| Formula | Case | Theory | Remark | Result |
|---|---|---|---|---|
| a-In-Sn-Zn-O (In:Sn:Zn = 3:1:2) containing an H_i defect | 145-atom sample no. 4, Fermi level at the conduction band minimum, against ½H2 | DD-PBE0 | a learned potential made the glass; not checked against measurements | formation energy at the most stable site (charge +1) -0.87 eV; formation energy at the most stable site (charge -1, counting only the hydride at -1) 0.80 eV; formation energy at the most stable site (charge -1, as a hydroxyl beside two trapped electrons) -0.37 eV |
| a free-standing (100) film of 16 cation layers cut from tetragonal (P42/nmc) HfO2 | indexed on a 3.6 × 3.6 × 5.2 Å cell, bare | r²SCAN on r²SCAN+rVV10 geometries | not checked against measurements | surface energy (mean of both faces) 1.44 J/m2; energy relative to the bulk monoclinic (P21/c) phase 353.4 meV per cation; energy of the crystal that it was cut from relative to the bulk monoclinic (P21/c) phase 147.5 meV per cation; magnitude of the difference between its faces' vacuum levels 0.00 eV |